First-principles data

Crystal	Space group	Case	Method	Remark	Result	observed
rhombohedral OsRu3Si4	No. 146	-	DFT-r2SCAN	-	crystallographic density Dx 9.58 g/cm3; E_hull (compound itself excluded from the hull) -6 meV/atom; cohesive energy 6.30 eV atom⁻¹	-
cubic H6LiRhSr2	No. 225	-	DFT-r2SCAN	-	logarithmic average phonon frequency ω_log in r2SCAN 55.8 meV; London magnetic penetration depth of the defect-free crystal from r2SCAN 82 nm; coherence length ξ of the defect-free superconductor calculated with the r2SCAN functional 161 nm; relative spread of the superconducting gap Δk across the Fermi surface in r2SCAN 22 %; λ⟨ω²⟩ (r2SCAN) 4108 meV²	-
tetragonal NaP3Zn4	No. 123	-	rev-vdW-DF2	-	formation energy from the elements -0.22 eV atom⁻¹	-
orthorhombic TbTl9	No. 65	-	DFT-r2SCAN	4f moments left out	magnetic moment 0.00 μB per atom	-
orthorhombic N4NaTiZr2	No. 65	-	PBEsol, Reuss's bound at 300 K	-	BR (300 K, PBEsol) 214.3 GPa	-
hexagonal F3LiRa	No. 194	-	DFT-r2SCAN	-	mean atomic volume 13.5 A^3/atom	-
tetragonal FNTh	No. 129	temperature: 300	Boltzmann equation in PET-MAD (on a structure that the potential relaxed and DFT didn't)	-	phonon MFP at 50% of cumulative κL at room temperature from the Boltzmann transport equation with an MLIP 3.3 nm	-
orthorhombic Br3KSn	No. 63	-	r2SCAN+rVV10	-	formation energy from the elements -1.30 eV atom⁻¹	-
tetragonal Be2F4P2Sr3	No. 139	temperature: 300	DFT-PBEsol	-	largest eigenvalue of the κl tensor at room temperature (Peierls–Boltzmann equation, DFT-PBEsol) 9.06 W/(m K); phonon thermal conductivity κph in the direction of poorest heat conduction at room temperature calculated with PBEsol 3.19 W/(m K); PBEsol ratio of κph along the most conductive direction to κph along the least conductive at room temperature 2.8; average lattice thermal conductivity of the isotopically pure crystal at room temperature (BTE, PBEsol) 7.12 W/(m K); PBEsol-BTE average phonon linewidth normalized by frequency at room temperature 1.6 %; PBEsol BTE phonon MFP at 50% thermal conductivity accumulation at room temperature 14.9 nm	-
cubic Be4OsSi	No. 216	-	DFT-r2SCAN	-	magnetic moment 0.00 μB per atom	-
monoclinic K2SiTe4Tl2	No. 15	-	r2SCAN+rVV10	-	crystallographic density Dx 5.00 g/cm3; cohesive energy 2.98 eV atom⁻¹	-
hexagonal C3ReSc2	No. 194	-	DFT-r2SCAN	the magnetic order is undecided	largest site-resolved magnetic moment 0.37 Bohr magnetons; μ0M 0.11 T; Fermi-level spin polarization magnitude 38 %; lowest energy among non-FM spin configurations, referenced to FM 2 meV per magnetic atom	-
cubic Na3SbTe4	No. 217	-	r2SCAN+rVV10	-	crystallographic density Dx 4.58 g/cm3; cohesive energy 2.66 eV atom⁻¹; DOS at the Fermi level 0.023 per eV per atom	-
tetragonal BiPb	No. 123	-	DFT-PBEsol	-	mean atomic volume 30.4 A^3/atom	-
hexagonal HfRaS3	No. 194	-	DFT-r2SCAN	-	theoretical Kane energy parameter of the lowest vertical band-to-band transition 0.00 eV	-
monoclinic BrHg2	No. 12	-	r2SCAN+rVV10	-	formation energy from the elements -0.27 eV atom⁻¹	-
cubic AsSb	No. 198	-	DFT-r2SCAN	-	formation energy from the elements 0.03 eV atom⁻¹	-
LiZn3AsSe2	Imm2	-	DFT-HSE06	-	theoretical band gap 1.82 eV	-
trigonal Au3CsS2	No. 164	-	DFT-r2SCAN	-	theoretical min. direct gap 2.54 eV	-
Ni2In-type BaH2	-	-	HSE06+D3	-	formation energy from the elements -0.52 eV atom⁻¹	BaH2 (Pnma): formation enthalpy = -177 kJ/mol (298 K)
Sc2VO4(AsO4)	I-4m2	-	DFT-HSE06	-	theoretical band gap 4.78 eV	-
rhombohedral Cu2GaSr	No. 166	-	DFT-r2SCAN	-	Ep,mid/Ep,max of the three principal plasma energies 1	-
tetragonal MgNa3P	No. 129	-	r2SCAN+rVV10	-	spectral width of the transparent region above the lowest plasmon frequency 0.00 eV; energy width of the hyperbolic regime 0.55 eV; CIELAB chroma 20; L* value 63; red–green coordinate a* -1; CIE b* 20	-
hexagonal Be2HZr	No. 187	-	phonons alone in r2SCAN, at 300 K	-	r2SCAN electron mean free path at room temperature 9.0 nm	-
trigonal H3Ir2Mg3	No. 156	-	DFT-r2SCAN	-	mean atomic volume 12.0 A^3/atom	-
cubic F3Mg3N	No. 221	-	DFT-r2SCAN	-	crystallographic density Dx 3.21 g/cm3; E_hull (compound itself excluded from the hull) -15 meV/atom; cohesive energy 4.61 eV atom⁻¹	density = 3.18 g/cm³ (cubic, X-ray density, powder X-ray diffraction)
Rb2TeI2Cl4	I4/m	-	r2SCAN+rVV10	-	theoretical band gap 1.99 eV	-
orthorhombic GeO4Zr	No. 65	-	DFT-r2SCAN	-	high-frequency relative permittivity 4.49; lowest optical phonon frequency 132 cm-1; wavenumber of the highest vibrational mode at the Brillouin zone center with TO–LO splitting 818 cm-1; refractive index for light polarised along the slowest principal axis 2.20; max. principal BEC of Zr 6.07 e	-
KNaSe	P4/nmm	-	r2SCAN+rVV10	without LO-TO splitting	highest-frequency Γ mode without LO–TO splitting 215 cm-1	-
monoclinic PbS4Tl2Zr	No. 15	-	DFT-r2SCAN	-	formation energy from the elements -1.06 eV atom⁻¹	-
orthorhombic MgO4Se	No. 63	-	r2SCAN+rVV10	-	mean atomic volume 11.9 A^3/atom	-
monoclinic CuNa2O4Ta	No. 13	-	DFT-r2SCAN	-	crystallographic density Dx 5.82 g/cm3; cohesive energy 5.36 eV atom⁻¹	-